First-principles data

When monoclinic CuGaTe2 (#6) is calculated with PBEsol+D3(BJ), the density of states within about 0.2 eV of the Fermi energy is 0.049 states/eV per atom.
We ran LDA on cubic MnRhCoGe (#216) and found that its density of states within about 0.2 eV of the Fermi energy is 0.383 states/eV per atom, its average Fermi velocity is 4.599 10⁵ m/s, its spin polarization ratio near the Fermi energy is 33.37 %, its modulus of rigidity (Hill average) is 78.97 GPa, its Young's modulus E in the Hill approximation is 213.2 GPa and its elastic stiffness coefficient c11 is 299.4 GPa.